DFT results

Crystal & Symmetry & Method & Remark & E$_{form}$ [eV/atom] & experiment \\
\hline
TiPt3SSe7 & Pm & DFT-LDA & doubtful: it includes the strain energy of another functional's geometry & -0.54 & - \\
fluorite TiO2 & Fm-3m & DFT-LDA & - & -3.19 & TiO2 (phase not stated): formation enthalpy = -939.7 kJ/mol (298.15 K) \\
Ag$_2$ClBr & P4/mmm, No. 123 & PET-MAD-S 1.6 (machine-learned potential) & - & -0.44 & - \\
Al$_6$Cu$_2$NiMn$_3$ & P2/m, No. 10 & DFT-LDA & doubtful: it includes the strain energy of another functional's geometry & -0.26 & - \\